Computed values

DFT-PBEsol gives a substitutional Ga impurity at the Zn site (GaZn) (4-fold site) in KZn4P3 (space group #166) (substituted fraction x = 1/16) a theoretical gap between the highest occupied and lowest unoccupied levels of 0.000 eV.